{"compound": "bromellite (beryllium oxide)", "system": "at 12 GPa", "method": "PET-OMAD-S (machine-learned potential)", "elastic tensor component C44 [GPa]": 129.1, "ν_H": 0.253, "longitudinal acoustic velocity (polycrystalline average) [km s⁻¹]": 12.12, "polycrystalline shear wave velocity [km s⁻¹]": 6.965, "Debye temperature Θ_D from the average sound velocity [K]": 1232, "experiment": "BeO (P63mc) at ambient pressure: Poisson's ratio 0.26 (ceramic, 99.5% BeO), transverse speed of sound 7.3 km/s, Debye temperature 1173 K; BeO (wurtzite, P63mc) at ambient pressure: C44 147.7 GPa (298 K, ultrasonic), longitudinal speed of sound 12.391 km/s (298 K, Hill average of single-crystal elastic constants, ultrasonic pulse)"}
{"compound": "TaSiC2", "space_group": "P3m1", "method": "PET-OMAD-S (machine-learned potential)", "elastic tensor component C44 [GPa]": 48.41, "ν_H": 0.321, "longitudinal acoustic velocity (polycrystalline average) [km s⁻¹]": 6.243, "polycrystalline shear wave velocity [km s⁻¹]": 3.209, "Debye temperature Θ_D from the average sound velocity [K]": 464.5}
{"compound": "hexagonal tantalum diboride", "method": "PET-OMAD-S (machine-learned potential)", "elastic tensor component C44 [GPa]": 222.2, "ν_H": 0.223, "longitudinal acoustic velocity (polycrystalline average) [km s⁻¹]": 6.414, "polycrystalline shear wave velocity [km s⁻¹]": 3.829, "Debye temperature Θ_D from the average sound velocity [K]": 605.8, "experiment": "Debye temperature 452 K (calorimetric, low temperature, acoustic modes only convention, low-temperature heat capacity)"}
{"compound": "cubic Ca₃SbCl₃", "space_group": "Pm3̄m", "method": "DFT-LDA", "elastic tensor component C44 [GPa]": 17.36, "ν_H": 0.235, "longitudinal acoustic velocity (polycrystalline average) [km s⁻¹]": 4.966, "polycrystalline shear wave velocity [km s⁻¹]": 2.922, "Debye temperature Θ_D from the average sound velocity [K]": 317.4}
{"compound": "beta-brass (CuZn)", "space_group": "Pm-3m", "method": "DFT (PBEsol)", "elastic tensor component C44 [GPa]": 98.64, "orientationally averaged unscreened plasma frequency [eV]": 9.762, "direction-averaged ρλ [10⁻¹⁶ Ω m²]": 6.994, "ν_H": 0.375, "experiment": "C44 82.4 GPa (single crystal), Poisson's ratio 0.356 (298 K, adiabatic, Hill average of single-crystal elastic constants, ultrasonic)"}
{"compound": "rhombohedral Al₂NP", "space_group": "R3m", "system": "-2.4% biaxial strain in the (0001) plane", "method": "PBE+D3(BJ)", "elastic tensor component C44 [GPa]": 44.69, "strain-induced change in total energy [meV atom⁻¹]": 12.12, "average in-plane normal stress (+ tensile, − compressive) [GPa]": -5.758, "ν_H": 0.318}
{"compound": "cubic WSi₂Ru", "space_group": "Fm3̄m", "method": "DFT (PBE)", "elastic tensor component C44 [GPa]": 43.74, "ν_H": 0.386, "longitudinal acoustic velocity (polycrystalline average) [km s⁻¹]": 5.444, "polycrystalline shear wave velocity [km s⁻¹]": 2.349, "Debye temperature Θ_D from the average sound velocity [K]": 331.3}
{"compound": "cubic ordered Nb₀.₅Ta₀.₅", "space_group": "Pm3̄m", "method": "r2SCAN meta-GGA", "elastic tensor component C44 [GPa]": 44.67, "orientationally averaged unscreened plasma frequency [eV]": 9.018, "direction-averaged ρλ [10⁻¹⁶ Ω m²]": 4.136, "ν_H": 0.381, "longitudinal acoustic velocity (polycrystalline average) [km s⁻¹]": 4.495, "polycrystalline shear wave velocity [km s⁻¹]": 1.974}